Compound & Space group & System & Functional & Remark & Result \\
\hline
(110) surface of molybdenum with a 2×1 superstructure of oxygen in threefold hollows at half-monolayer coverage & - & Cl atom (bonded to 3 Mo of the surface) of reacted TaCl5 (split into Cl4Ta (on Mo and O) and Cl (on Mo)), adsorption density 0.89 nm⁻² & RPBE ΔSCF on r²SCAN+rVV10 geometries & not checked against measurements; other products may be lower & Cl 2p3/2 binding energy shift relative to the average over inequivalent Cl atoms bonded to Ta in gas-phase TaCl$_{5}$, with the adsorbate-free surface's work function added -2.01 eV \\
the gas-phase reaction cyclo[CH2CH2CH2CH2CHCH] → chd + H2 & - & chd: 1,3-cyclohexadiene & ωB97M(2)//PBE0-D3(BJ) & not checked against measurements & ΔH$_{r}$(T = 298 K) 118.5 kJ/mol \\
SiO$_{2}$ (amorphous) & - & one CO2 molecule, at the minimum-energy site of one simulation cell, centre 3.04 Å from the closest atom of the guest-free glass, closest contact O···O = 3.04 Å & PBE0-D3(BJ) on r²SCAN+rVV10 geometries & not checked against measurements; a learned potential made the glass & ΔE$_{sol}$ (free gas → dissolved state, negative if exothermic) -0.52 eV \\
gaseous PH(NHMe)2 & - & name: bis(methylamino)phosphine & ωB97M-V//ωB97X-D3(BJ) & not checked against measurements & vertical ionization energy 8.71 eV; adiabatic ionization potential 7.69 eV \\
the reaction Ru(EtCp)2* → Ru(cyclo[C(CH2CH2)CHCHCHCH])(EtCp)* + H* on Ru(10-11) & - & - & r²SCAN+rVV10//rev-vdW-DF2 & this method puts whole depositions too far uphill & reaction energy E$_{rxn}$, non-interacting separate adsorbates -2.75 eV \\
InGaZnO4 & P2/m & vacancy of In, Ga and Zn ordered in rows, charge 0, spin 1/2, on the In site with 6 O at a mean 2.19 Å, about C1 symmetry, nucleus: In with 6 O at 2.08 to 2.41 Å, 2.41 Å from the atom with the most spin & DD-PBE0 on HSE06 geometries & the state is in doubt; the isotropic part lacks core polarization & ¹¹⁵In isotropic hyperfine constant -21.6 MHz; anisotropic ¹¹⁵In hyperfine interaction constant b (A∥ = a + 2b) -0.54 MHz \\
ruthenium monosilicide & #221 & freestanding [100]-oriented nanowire, 0.93 nm in diameter,, wire stoichiometry Ru$_{8}$Si$_{8}$, 16 atoms in the 1D unit cell & PBEsol on rescaled r²SCAN geometries & this method missed its lab check on elements' work functions & work function 4.57 eV \\
aqueous cleavage of the Si-O bond of Si(CH=CH2)(OH)2-OSiH3 (a cluster model of a low-k film or a silane's monolayer) by HF2⁻ & - & associative pathway, 3 additional explicit waters, etchant concentration 1 mol/L & ωB97M-V/SMD//B3LYP-D4 & this method missed its lab check & Gibbs free energy of activation ΔG‡ at 25 °C for the greatest climb from the reactants or any previously reached minimum 49.5 kJ/mol; per-bond log10 TST rate (rate in s⁻¹) for 1 M etchant at T = 25 °C 4.1; log_10 of the per-bond second-order Eyring rate constant (M⁻¹ s⁻¹) at 25 °C in the dilute limit 4.1 \\
isolated neutral S–Sr diatomic system & - & lowest electronic state found, classical scattering, repulsive part of the potential, S projectile on a stationary Sr target, lab-frame energy & scalar-relativistic r²SCAN & not checked against measurements & nuclear stopping cross-section ε$_{n}$ at an incident energy of 137 eV 219 eV Å²; nuclear stopping cross-section ε$_{n}$ at an incident energy of 410 eV 386 eV Å²; nuclear stopping cross-section ε$_{n}$ at an incident energy of 1366 eV 611 eV Å²; nuclear stopping cross-section ε$_{n}$ at an incident energy of 4098 eV 871 eV Å² \\
a-In–Ga–Zn–O with cation ratio In:Ga:Zn = 3:1:2 & - & O atom (bonded to 3 In; 3.34 Å from the defect) at an O vacancy (charge 0; the missing O was bonded to 2 In and 1 Ga; nearest metals In at 1.7 Å, In at 1.9 Å, Ga at 2.3 Å, In at 3.3 Å and In at 3.7 Å) & r2SCAN meta-GGA & such values missed their lab check; a learned potential made the glass; it may ionize in a larger cell & NQCC C_Q for ¹⁷O 3.96 MHz; quadrupole asymmetry parameter η 0.47 \\
isolated slab with 6 metal-atom layers built from bulk P42/nmc HfO$_{2}$ in the (001) orientation & - & indexed with a = 3.6 Å, b = 3.6 Å, c = 5.2 Å, 1 × (O → NH) per 25 Å² on each surface & one-shot HSE06 on r²SCAN+rVV10 orbitals and geometries & not checked against measurements; it may have no barrier to the lower form; sensitive to the arrangement of H; only metastable; the k-mesh can miss a band edge & average ionization potential of the two surfaces 6.42 eV; electron affinity χ (two-surface average) 2.03 eV; computed energy band gap (counting any surface states) 4.39 eV \\
bond cleavage in adsorbed SiHCl$_{2}$ yielding SiHCl* + Cl* on the Mo/Si termination of tetragonal MoSi$_{2}$(110) & - & - & RPBE//rev-vdW-DF2 & not checked against measurements & reaction energy E$_{rxn}$, non-interacting separate adsorbates -0.54 eV \\
free-standing (100)-cut slab of CaF₂-type CeO$_{2}$ (Fm-3m) containing 6 cation planes & - & 1 NH$_{3}$ adsorbed on each surface per 29 Å² cell & r²SCAN+rVV10 & not checked against measurements & mean QTAIM charge of the cations in cation plane 1 from the surface (top and bottom averaged) 2.35 e; mean QTAIM charge of the cations in cation plane 2 from the surface (top and bottom averaged) 2.38 e; mean QTAIM charge of the cations in cation plane 3 from the surface (top and bottom averaged) 2.38 e \\
gaseous IrO2F2 & - & name: difluorodioxoiridium & ωB97X-D3(BJ) & - & angle between two Ir–O bonds 114 deg \\
CaPd$_{5}$ & #191 & - & r²SCAN+SOC + Boltzmann transport & the same calculation in r2SCAN missed its lab check & a-axis phonon-limited resistivity at 295 K 23.9 μΩ-cm; electron-phonon resistivity at 295 K along [001] 16.9 μΩ-cm; direction-averaged phonon-limited resistivity at 295 K 21.0 μΩ-cm \\
a-In–Ga–Zn–O with cation ratio In:Ga:Zn = 1:3:2 & - & O atom (bonded to 1 In, 1 Ga and 1 Zn; 3.82 Å from the defect) at interstitial H (charge +1; as a hydroxyl; nearest metals Ga at 2.4 Å, Zn at 2.5 Å, Zn at 2.8 Å, Zn at 2.9 Å and Zn at 2.9 Å) & HSE06 on r²SCAN geometries & such values missed their lab check; a learned potential made the glass & NQCC C_Q for ¹⁷O 5.59 MHz \\
AlH(EtCp) adsorbed on Al/Co-terminated CoAl(110) & - & - & optB88-vdW//rev-vdW-DF2 & the same calculation in rev-vdW-DF2 missed its lab check; some starts fell apart, so it may be short-lived & formation energy E$_{f}$ with respect to solid aluminum and gaseous CH$_{4}$ and H$_{2}$ 4.64 eV \\
gas-phase reaction Mo(NtBu)2(StBu)2 + NH3 → Mo(NtBu)2(NH2)(StBu) + tBuSH & - & - & r²SCAN-D4//PBE0-D3(BJ) & not checked against measurements; the barrier from the reactants' complex may be much higher & enthalpy of activation, ΔH‡, at T = 298 K for a single step, with separated reactants as the zero of enthalpy 87.4 kJ/mol \\
F-covered C54-TiSi$_{2}$(111) surface with Si termination (atomic F adlayer) & - & 1.36 nm² of surface per periodic cell & optB88-vdW//rev-vdW-DF2 & not checked against measurements; the surface itself rearranges; may be far too high, as forms that rebuild the surface were set aside & mean formation energy per adsorbate at 15.4 per nm², against F$_{2}$(g) -4.01 eV; mean formation energy per adsorbate at 17.6 per nm², against F$_{2}$(g) -3.98 eV \\
W-site S at the commensurate tetragonal WSi$_{2}$(110)/TiN(111) heterointerface, N-terminated on the TiN side & - & substitutional solute on the W sublattice at 0.7 Å from the interfacial plane, 0.71 nm² per solute, 4:9 supercell matching, rotation 0.2°, in-plane strain in TiN of 1.2% and 0.4% & r2SCAN meta-GGA & not checked against measurements; an idealized interface, with no sites tried inside the TiN; the solute relaxes over 1 Å off that site & energy of the segregated solute minus that of the solute on a substitutional site in bulk WSi$_{2}$ -3.69 eV \\
clean RuAl(110) & - & surface Ru atom (bonded to 6 Al and 4 Ru, and to S of the adsorbate; 0.1 Å above the adsorbate-free surface's top heavy atom) beside reacted EtSH (split into C2H5S (on Ru) and H (on Ru)), adsorption density 1.00 nm⁻² & r²SCAN ΔSCF on r²SCAN+rVV10 geometries & its lab check passed, but had no case like this; its calibration, in a metal, may not carry over; other products may be lower & Ru 3d5/2 core-level binding energy relative to E$_{F}$ (calibrated against one experimental peak) 279.00 eV \\
dissociative electron attachment to gas-phase BH$_{2}$F yielding H⁻ and BHF & - & - & ωB97M-V//ωB97X-D3(BJ) & not checked against measurements & reaction threshold energy from thermochemistry at 0 K 3.72 eV \\
wurtzite AlN containing 16.7 at.% gadolinium relative to total cations & - & (0001) epitaxial film, -2% biaxial strain, alloy modeled by one Al$_{40}$Gd$_{8}$N$_{48}$ SQS & GGA-PBEsol & not checked against measurements & v$_{L}$ along c at constant D 8.43 km s⁻¹ \\
a-TiO$_{2}$ slab with 4.1 surface OH per nm² & - & H2 adsorbed on a full inhibitor layer of ethanol (bound by EtOH + OH* → C2H5O* + H2O; 4.1 per nm²), cell footprint 1.46 nm² & transition-state theory on r²SCAN+rVV10 & this method missed its lab check on layers' densities and losses; one patch of a glass that a learned potential made & log10 of the desorption prefactor of the molecularly adsorbed species in s⁻¹ at 250 °C 12.7; log10(k$_{des}$/s⁻¹) for molecular desorption at 150 °C 12.7; log10(k$_{des}$/s⁻¹) for molecular desorption at 250 °C 12.7; log10(k$_{des}$/s⁻¹) for molecular desorption at 350 °C 12.7; log10(k$_{des}$/s⁻¹) for molecular desorption at 450 °C 12.7 \\